Calculations on Tl3BS3 (P21/m) with hybrid DFT (HSE06) yield a theoretical direct gap Eg^dir of 1.83 eV.

With DFT (r2SCAN), we obtain for KCO₂(NO₃) (Pm) a crystallographic density Dx of 1.78 g/cm3 and an energy of cohesion of 4.57 eV atom⁻¹.

Calculations on Li₂MgGeS₄ (I4̄) (gap: own, wavelength: 589, thickness: 500) with DFT (r2SCAN) yield a theoretical optical absorption edge minus bandgap of 0.24 eV, a theoretical Kane energy parameter of the lowest vertical band-to-band transition of 0.07 eV, a spread in the absorption edge across light polarizations of 0.08 eV, an abs. coeff. (589 nm) of 0.00 per μm, a theoretical maximum solar cell efficiency for a film 500 nm thick of 0.9 % and a refractive index at 589 nm of 2.23.

With DFT (r2SCAN), we obtain for Sr3O2(O2) (C2/m) (remark: without LO-TO splitting) an ω_max(Γ) of 989 cm⁻¹.

Calculations on BaZn₂Si₂ (I4/mmm) with DFT (r2SCAN) yield a CIELAB a* − b* of 3.

Calculations on Na₂SrO₂ (P3̄m1) with r2SCAN+rVV10 yield a crystallographic density Dx of 3.70 g/cm3, an energy above the convex hull of competing phases of 17 meV atom⁻¹ and an energy of cohesion of 4.01 eV atom⁻¹.

Calculations on Nb₂Si (I4/mcm) with PBEsol with the coupling to phonons yield a Sommerfeld coefficient of 5.87 mJ/(mol K²).

With DFT (r2SCAN), we obtain for ordered Ba₀.₅Sr₀.₅TiO₃ (Pmm2) a magnetic moment of 0.00 Bohr magnetons per atom.

With DFT (r2SCAN), we obtain for Mn₂NH (P3̄m1) a maximum local moment m_max of 3.05 μ_B, a μ0M of 0.00 T, an abs((N_↑ − N_↓)/(N_↑ + N_↓)) at EF of 0.0 % and an E(lowest non-FM order) − E(FM) of -205 meV per magnetic atom.

With DFT (PBE), we obtain for YCu₂H (P4/nmm) an E_f of -0.32 eV atom⁻¹.

With the Bethe-Salpeter equation (on r2SCAN's bands), we obtain for MgOsZnH₆ (F4̄3m) a BSE binding energy of the lowest singlet exciton of 0.387 eV and an exciton singlet–triplet splitting of 123.9 meV.

With hybrid DFT (HSE06), we obtain for K2AgSb (Cmcm) a magnetic moment of 0.00 Bohr magnetons per atom.

Calculations on Cs₂Sn₂S₅ (P4̄3m) with r2SCAN+rVV10 with independent particles and HSE06's gap, at 589 nm yield a birefringence Δn at 589 nm for a photon energy below the direct gap of 0.000 and a n at 589 nm (for ħω < direct Eg) of 2.04.

Calculations on NaBeF3 (C2/c) with r2SCAN+rVV10 yield an average volume per atom of 11.5 Å3/atom.

When V2O5 (Pmmn) is measured, the band gap is 2.1 eV. Calculations on vanadium pentoxide (Cmcm) with DD-r2SCANH yield a theoretical Eg of 0.76 eV.

As measured, ZnGeP2 (I-42d) has a hole mass of 0.5 m_e (260 to 430 K, transport). Calculations on chalcopyrite-type zinc germanium phosphide with r2SCAN, averaged at 300 K yield a mean hole effective mass mh* of 0.39 mₑ.

Calculations on BaNi₂Ge₂ (I4/mmm) with DFT (r2SCAN) yield a magnetic moment of 0.00 Bohr magnetons per atom.

Calculations on Ho₃Mg₂Si₂P₂ (R3̄m) (element: Mg) with r2SCAN, with a core hole yield a mean Mg 2p3/2 core-level binding energy from core-hole calculations of 48.60 eV and a span of 2p3/2 XPS binding energies over all magnesium sites of 0.00 eV.

Calculations on Hg₂Mo₂O₇ (P1̄) with DFT (r2SCAN) yield a crystallographic density Dx of 7.04 g/cm3, an energy above the convex hull of competing phases of -7 meV atom⁻¹ and an energy of cohesion of 4.55 eV atom⁻¹.

With isotropic Eliashberg theory in PBEsol, we obtain for LaPdH₃ (Pm3̄m) an isotropic Eliashberg Tc of 0.0 K.

With r2SCAN+rVV10, we obtain for tantalum trisulfide (P2₁/m) an E_f of -0.96 eV atom⁻¹.

Calculations on Ca₃ErGa₂ (Pmc2₁) (nonmagnetic calculation) with DFT (r2SCAN) yield a crystallographic density Dx of 4.29 g/cm3 and a N(EF) of 0.676 per eV per atom.

Calculations on KTa(PO₄)₂ (C2/m) with r2SCAN+rVV10 yield an average volume per atom of 14.4 Å3/atom.

Calculations on CuZnTeI (Pmm2) with r2SCAN with spin-orbit coupling yield a r²SCAN spin-splitting energy ΔE at the VBM of 8 meV, a Rashba spin-orbit coupling strength at the top of the valence band in r2SCAN of 0.23 eV Å, a r2SCAN share of the spin texture along one axis near the VBM of 75 %, a r2SCAN spin splitting at the conduction band minimum of 7 meV and a r2SCAN Rashba coefficient αR at the CBM of 0.44 eV Å.